Q: What does HISS give for the NbZrO4 (0 0 1) surface [C2/m] (6.4-Å-thick slab) (remark: doubtful: a missing or small moment may come from starting with too little spin, or none)?
A: The work function Φ is 1.84 eV.

Q: What does r²SCAN give for a neutral Si-on-Tc antisite in TcSi [P213] (32-atom cell)?
A: The average displacement of first-nearest-neighbor atoms away from the defect site is 0.004 Å and the displacement d_max of the most displaced host atom is 0.181 Å.

Task: estimate the r²SCAN+SOC result for La2IrAg [R-3m] (remark: doubtful).
Answer: near-Fermi-level density of states (DOS, window half-width ≈ 0.2 eV) 0.359 states/eV per atom

Task: estimate the GGA-PBEsol result for the neutral V_K defect in RhNaK2H6 [P-3m1] (30-atom supercell).
Answer: total magnetization of the cell 1 Bohr magnetons and max. atomic spin moment m_s 0.106 Bohr magnetons

Task: estimate the SOGGA result for a neutral Ge interstitial in GeAl2O4 [Ama2] (42-atom cell, from the pure elements) (remark: doubtful: it includes the strain energy of another functional's geometry).
Answer: formation energy 3.43 eV

Q: What does HSE06 give for the neutral Ni_Se defect (next to 2 Ni and 2 Pd) in NiPd2Se4 [Imma] (28-atom supercell)?
A: The near-Fermi-level density of states (DOS, window half-width ≈ 0.4 eV) is 0.332 states/eV per atom.

Task: estimate the r²SCAN result for the (10-10) surface of La2CrAl3 [P63/mmc] (14.8 Å film).
Answer: ⟨d_NN⟩ 2.959 Å, slab thickness between the outermost nuclei 13.62 Å and min. internuclear distance 2.755 Å

Q: What does optB86b-vdW give for SnPtO4 [C2/m] (remark: doubtful: it includes the strain energy of another functional's geometry)?
A: The formation enthalpy is -1.15 eV atom⁻¹.

Task: estimate the HISS+SOC result for a (110) film of SrLaAgIn (about 8 Å thick).
Answer: computed bandgap 0.00 eV

Task: estimate the GGA-PBEsol result for the NiMoP (0 0 1) surface [Pnma] (10.4-Å-thick slab).
Answer: near-Fermi-level density of states (DOS, window half-width ≈ 0.2 eV) 0.691 states/eV per atom

Task: estimate the r²SCAN+SOC result for the (10-11) surface of WRh3 [P63/mmc] (6.4 Å film) (remark: doubtful: it includes the strain energy of another functional's geometry).
Answer: E_surf 3.05 J m-2

Task: estimate the r²SCAN result for Ga2GeO5 [Pnnm].
Answer: unit-cell edge length a 8.131 Å, unit-cell parameter b 8.297 Å, c 5.863 Å, D_calc 4.904 g cm⁻³, ⟨d_NN⟩ 1.811 Å and average distance between Ga and its 5 nearest neighbours 1.952 Å
Experimentally, it has a density of 4.98 g/cm³.

Q: What does HSE06 give for the neutral V_Sb defect (site 1 of 5) in Ga2In5As2Sb5 [R3m] (42-atom simulation cell, with respect to the elemental phases) (remark: doubtful: it includes the strain energy of another functional's geometry)?
A: The formation energy is 2.35 eV.

Task: estimate the GGA-PBEsol result for the (100) surface of TaMo2Si6 [C2/m] (17.8 Å film).
Answer: work function Φ 4.87 eV

Q: What does HSE06 give for CuNi4Pt5 [P4/mmm]?
A: The near-Fermi-level density of states (DOS, window half-width ≈ 0.2 eV) is 0.347 states/eV per atom, the spin polarization P close to the Fermi level is -33.61 % and the max. atomic spin moment m_s is 1.288 Bohr magnetons.

Task: estimate the BEEF-vdW result for ZnHg3CdTe5 [R3m] (remark: doubtful: it includes the strain energy of another functional's geometry).
Answer: formation enthalpy -0.18 eV atom⁻¹